Task: estimate the r2SCAN meta-GGA result for Zn2Cd2Se3Te in Pm.
Answer: heat of formation -0.7 eV per atom

Q: What does r2SCAN meta-GGA give for velikite (Cu2HgSnS4) (+1% uniaxial strain along [110])?
A: The volume per atom is 21 Å³ per atom.

Q: What does r2SCAN meta-GGA give for CsRb3Sr2Ca2As4 in Fmm2?
A: The distance from Rb to its farthest first-shell neighbor is 3.513 Å.

Task: estimate the CHGNet 0.3.0 (machine-learned potential) result for TaAu5 in C2/m (remark: doubtful: it relaxed to a cell whose proportions differ from the given one's by over 8%).
Answer: volume per atom 18 Å³ per atom

Q: What does DFT (PBEsol) give for MnIr in Pmma (remark: not the ground state; doubtful)?
A: The lowest Γ-point phonon frequency excluding acoustic modes (imaginary reported as negative) is 112.3 cm-1.

Q: What does r2SCAN meta-GGA give for delta′-niobium nitride in P6_3/mmc (+1.6% uniaxial strain along [0001])?
A: The bulk resistivity at room temperature is 21 μΩ-cm.
In the lab, unstrained NbN (fcc, Fm-3m) shows a resistivity of 78 μΩ cm.

Task: estimate the RPA@r2SCAN result for VGaFe2 in P4/mmm.
Answer: heat of formation -0.2 eV per atom

Q: What does DFT (PBEsol) give for YPt3B in P4mm?
A: The volume per atom is 16 Å³ per atom.

Task: estimate the MACE-MPA-0 (machine-learned potential) result for Ba2ScO3 in Immm (remark: without LO-TO splitting).
Answer: highest Γ-point phonon frequency 387 cm-1

Task: estimate the vdW-DF result for scandium phosphate in P2/c (remark: doubtful).
Answer: average electron effective mass 1.39 m₀

Task: estimate the r2SCAN+SOC result for ZrAgPdAl in F-43m.
Answer: heat of formation -0.5 eV per atom

Task: estimate the PET-OMAD-S (machine-learned potential) result for WMoPt2 in P4/mmm.
Answer: B_0 294 GPa